First-principles data

Within r2SCAN, B2 W0.5Mo0.5 (biaxially strained by +1% in the (001) plane) (remark: without LO-TO splitting) is found to have a highest optical phonon frequency at Γ of 184 cm^-1.
Within HSE06, orthorhombic Hf2ZrVN4 in No. 47 (remark: without LO-TO splitting) is found to have a highest optical phonon frequency at Γ of 569 cm^-1.
trigonal AlBNSb in No. 156 was studied in PET-MAD-S 1.6 (machine-learned potential) (remark: without LO-TO splitting), where its highest optical phonon frequency at Γ equals 1152 cm^-1.
PtAg2Sn4 in C2/m was studied in PBEsol (remark: without LO-TO splitting), where its highest optical phonon frequency at Γ equals 179 cm^-1.
trigonal Ni3Co4Pt3 in No. 156 was studied in MACE-MPA-0 (machine-learned potential) (remark: without LO-TO splitting), where its highest optical phonon frequency at Γ equals 267 cm^-1.
Within r2SCAN, orthorhombic SrRuSe3 in No. 62 (remark: without LO-TO splitting) is found to have a highest optical phonon frequency at Γ of 220 cm^-1.
Within EAM (force field), Fe5Cu3 in R-3m (remark: without LO-TO splitting) is found to have a highest optical phonon frequency at Γ of 274 cm^-1.
monoclinic C12H8AgN5O3 in No. 5 (at 4 GPa) was studied in MACE-MPA-0+D3(BJ) (machine-learned potential) (remark: doubtful: it relaxed to a cell whose proportions differ from the given one's by over 8%; without LO-TO splitting), where its highest optical phonon frequency at Γ equals 3207 cm^-1.
orthorhombic Zr3Ga3Al2 in No. 47 was studied in PET-OMAD-S (machine-learned potential) (remark: without LO-TO splitting), where its highest optical phonon frequency at Γ equals 302 cm^-1.
rhombohedral KRb2Ag3BiSb in No. 160 was studied in PET-OMat-S (machine-learned potential) (remark: without LO-TO splitting), where its highest optical phonon frequency at Γ equals 176 cm^-1.
Within rVV10, monoclinic C24H16S2 in No. 4 (at 1 GPa) (remark: without LO-TO splitting) is found to have a highest optical phonon frequency at Γ of 3122 cm^-1.
Within PET-OMat-S (machine-learned potential), tetragonal PtCo8 in No. 139 (remark: without LO-TO splitting) is found to have a highest optical phonon frequency at Γ of 265 cm^-1.
Within PET-OMat-S (machine-learned potential), trigonal ordered Cs0.5K2.5P in No. 156 (remark: without LO-TO splitting) is found to have a highest optical phonon frequency at Γ of 155 cm^-1.
Within PET-OMat-S (machine-learned potential), monoclinic Ta2HfVC3 in No. 8 (remark: without LO-TO splitting) is found to have a highest optical phonon frequency at Γ of 720 cm^-1.
triclinic C6H2B2Cl2O4 in No. 2 (at 4 GPa) was studied in rVV10 (remark: without LO-TO splitting), where its highest optical phonon frequency at Γ equals 3217 cm^-1.
cubic Sr2CoVO6 in No. 225 was studied in PET-MAD-S 1.6 (machine-learned potential) (remark: without LO-TO splitting), where its highest optical phonon frequency at Γ equals 764 cm^-1.
tetragonal LiSr2CuO4 in No. 123 was studied in PBEsol (remark: without LO-TO splitting), where its highest optical phonon frequency at Γ equals 591 cm^-1.
Within PET-OMAD-S (machine-learned potential), YRh2Zn3 in P6/mmm (remark: without LO-TO splitting) is found to have a highest optical phonon frequency at Γ of 274 cm^-1.
GaAlPAs in P3m1 (-1.5% biaxial strain in the (0001) plane) was studied in PBEsol (remark: without LO-TO splitting), where its highest optical phonon frequency at Γ equals 434 cm^-1.
Within PET-OMat-S (machine-learned potential), trigonal InAlPSb in No. 156 (remark: without LO-TO splitting) is found to have a highest optical phonon frequency at Γ of 325 cm^-1.
IrCo in Pm-3m was studied in PBEsol (remark: not the ground state; without LO-TO splitting), where its highest optical phonon frequency at Γ equals 241 cm^-1.
rhombohedral Sc2Ru3Co in No. 166 was studied in r2SCAN (remark: without LO-TO splitting), where its highest optical phonon frequency at Γ equals 312 cm^-1.
tetragonal YTi2Ir2 in No. 139 was studied in PBEsol (remark: without LO-TO splitting), where its highest optical phonon frequency at Γ equals 304 cm^-1.
orthorhombic ordered MgSb0.5As1.5 in No. 36 was studied in PET-OMat-S+D3(BJ) (machine-learned potential) (remark: without LO-TO splitting), where its highest optical phonon frequency at Γ equals 291 cm^-1.
AmO2 in Fm-3m (+1.5% biaxial strain in the (001) plane) was studied in r2SCAN (remark: without LO-TO splitting), where its highest optical phonon frequency at Γ equals 452 cm^-1.
Within PBEsol, tetragonal MgBeZn2S4 in No. 121 (remark: without LO-TO splitting) is found to have a highest optical phonon frequency at Γ of 527 cm^-1.
V7Mo in I4/mmm was studied in PET-OMat-S (machine-learned potential) (remark: without LO-TO splitting), where its highest optical phonon frequency at Γ equals 274 cm^-1.
Pd2Cu3Ni2 in R3m was studied in EAM (force field) (remark: without LO-TO splitting), where its highest optical phonon frequency at Γ equals 267 cm^-1.
orthorhombic HfPSe in No. 71 was studied in PET-OMat-S (machine-learned potential) (remark: without LO-TO splitting), where its highest optical phonon frequency at Γ equals 340 cm^-1.
Ni3AgSn2Bi in Cm was studied in MACE-MPA-0 (machine-learned potential) (remark: without LO-TO splitting), where its highest optical phonon frequency at Γ equals 211 cm^-1.
Sc4CP2 in I4/mmm was studied in PET-OMat-S (machine-learned potential) (remark: without LO-TO splitting), where its highest optical phonon frequency at Γ equals 643 cm^-1.
Within HSE06+D3(BJ), monoclinic BiTaS4 in No. 10 (remark: without LO-TO splitting) is found to have a highest optical phonon frequency at Γ of 366 cm^-1.